| Compound | Symmetry | System | Functional | Remark | Result |
|---|---|---|---|---|---|
| Bi2FeAlO6 | R3, rhombohedral | - | MACE-MPA-0 (machine-learned potential) | without LO-TO splitting | top optical phonon 616 cm-1 |
| MgRuP2 | R3m, rhombohedral | - | GGA-PBEsol | - | mean Fermi velocity 3.468 10⁵ m/s |
| PbSnO3 | R32, rhombohedral | - | GGA-PBE | - | energy of formation -1.30 eV/atom |
| Ga5ScN6 | Cm, monoclinic | - | vdW-DF-C09 | - | energy of formation -1.00 eV/atom |
| NbWCr2N2 | P4/nmm, tetragonal | (100) in-plane biaxial strain of +1.5%, no out-of-plane cell relaxation | GGA-PBE | - | density of states within about 0.4 eV of the Fermi level 0.468 states/eV per atom; energy relative to the unstrained cell 9.860 meV/atom; mean in-plane stress, positive in tension 9.228 GPa |
| HfTa5Ti4Si6 | Amm2 | - | GGA-PBE | - | density 9.489 g/cm³; mean distance to the nearest neighbour 2.600 Å; lattice constant a 5.112 Å; lattice constant b 13.39 Å; lattice constant c 7.377 Å; mean distance from the Ta site to its 15 nearest neighbours 3.016 Å |
| RuNbO4 | Cmmm, orthorhombic | constrained to the VNbO4 lattice | GGA-PBE | - | density of states at the Fermi level 0.484 states/eV per atom; spin polarisation near the Fermi level -28.41 %; largest spin moment on one atom 0.779 μB |
| MgZr2O5 | Cmcm, orthorhombic | (001) biaxial strain, ε = +0.75% | MACE-MPA-0 (machine-learned potential) | - | volume 14.2 Å³/atom |